DFT results

At the DFT-r2SCAN level, Ga7RhCa2 (space group No. 115) shows a 4d-projected electron count per Rh site in the occupied bands of 8.5, an E_F-referenced center of mass of the occupied Rh 4d partial DOS of -2.19 eV, a 4s-projected electron count per Ga site in the occupied bands of 1.1, an E_F-referenced center of mass of the occupied Ga 4s partial DOS of -6.89 eV, a 4p-projected electron count per Ga site in the occupied bands of 2.3 and an E_F-referenced center of mass of the occupied Ga 4p partial DOS of -3.49 eV. At the DFT-r2SCAN level, YTaGe (space group I4/mmm) shows a 4d-projected electron count per Y site in the occupied bands of 2.1, an E_F-referenced center of mass of the occupied Y 4d partial DOS of -1.84 eV, a 5d-projected electron count per Ta site in the occupied bands of 4.0, an E_F-referenced center of mass of the occupied Ta 5d partial DOS of -1.92 eV, a 4s-projected electron count per Ge site in the occupied bands of 1.3 and an E_F-referenced center of mass of the occupied Ge 4s partial DOS of -8.85 eV. According to DFT-r2SCAN, Ir2Ru2Ni (space group No. 15) has a 3d-projected electron count per Ni site in the occupied bands of 8.8, an E_F-referenced center of mass of the occupied Ni 3d partial DOS of -2.19 eV, a 4d-projected electron count per Ru site in the occupied bands of 7.2, an E_F-referenced center of mass of the occupied Ru 4d partial DOS of -3.43 eV, a 5d-projected electron count per Ir site in the occupied bands of 7.8 and an E_F-referenced center of mass of the occupied Ir 5d partial DOS of -4.02 eV. At the DFT-r2SCAN level, BaRb2P4O12 (space group No. 82) shows a 2p-projected electron count per O site in the occupied bands of 5.1 and an occupied O 2p band centre relative to the VBM of -2.22 eV. According to DFT-r2SCAN, Ni2Mg3Y (space group No. 12) has a 4d-projected electron count per Y site in the occupied bands of 2.5, an E_F-referenced center of mass of the occupied Y 4d partial DOS of -1.91 eV, a 3d-projected electron count per Ni site in the occupied bands of 9.0 and an E_F-referenced center of mass of the occupied Ni 3d partial DOS of -1.86 eV. According to DFT-r2SCAN, cubic struvite analogue CsMgAsO4·6H2O has a 5p-projected electron count per Cs site in the occupied bands of 6.0, an occupied Cs 5p band centre relative to the VBM of -6.28 eV, a 1s-projected electron count per H site in the occupied bands of 0.4, an occupied H 1s band centre relative to the VBM of -6.41 eV, a 4s-projected electron count per As site in the occupied bands of 0.5 and an occupied As 4s band centre relative to the VBM of -7.75 eV. At the r2SCAN+U+rVV10 level, MnTlSbCl6 (space group No. 149) shows a 6s-projected electron count per Tl site in the occupied bands of 2.0, an occupied Tl 6s band centre relative to the VBM of -3.26 eV, a 6p-projected electron count per Tl site in the occupied bands of 0.7, a 3d-projected electron count per Mn site in the occupied bands of 5.2, an occupied Mn 3d band centre relative to the VBM of -3.03 eV and a 5s-projected electron count per Sb site in the occupied bands of 2.0. At the DFT-r2SCAN level, Ni7Tm3B2 (space group No. 194) shows a 5d-projected electron count per Tm site in the occupied bands of 2.3, an E_F-referenced center of mass of the occupied Tm 5d partial DOS of -2.87 eV, a 3d-projected electron count per Ni site in the occupied bands of 8.8, an E_F-referenced center of mass of the occupied Ni 3d partial DOS of -2.45 eV, a 2p-projected electron count per B site in the occupied bands of 2.7 and an E_F-referenced center of mass of the occupied B 2p partial DOS of -4.53 eV.